DFT results

formula; space group; method; remark; magnetic moment per atom [μB/atom]
Sc3S2; R-3m, #166; r²SCAN; the magnetic order is undecided; 0.0
anti-Ruddlesden–Popper Ca4As2O; I4/mmm; r²SCAN; -; 0.0